- Al2NP in R3m: PET-OMat-S (machine-learned potential) isotropic shear modulus μ (Hill approximation) 60.83 GPa, E_Hill 154.1 GPa, second-order elastic constant C11 184.1 GPa, second-order elastic constant C12 52.78 GPa, second-order elastic constant C13 67.70 GPa, second-order elastic constant C33 265.8 GPa
- WHfS3Te in P3m1, at 1.5 GPa: r2SCAN+rVV10 density of states N(E) averaged over approximately EF ± 0.2 eV 0.384 states/eV per atom
- LiGdOS in P4/nmm, +1% biaxial strain in the (001) plane: PBE net magnetic moment μ 1.8 Bohr magnetons per atom
- Ti3Cu2Al2 in I4mm: r²SCAN density of states N(E) averaged over approximately EF ± 0.2 eV 0.635 states/eV per atom
- cubic Ca2 Ni1 O6 W1 in Fm-3m, cubic: MACE-MPA-0 (machine-learned potential) (remark: without LO-TO splitting) ω_max(Γ) 902 cm⁻¹
- Mg2SnGeO6 in R3: HSE06@PBE calculated min. direct gap 5.264 eV
- tetragonal Br2 I1 Rb1 in P4/mmm, tetragonal: GW (G0W0@LDA) calculated min. direct gap 2.467 eV
- trigonal Al1 Ga1 N1 Sb1 in P3m1, trigonal: PET-OMat-S (machine-learned potential) ΔHf -0.1 eV atom⁻¹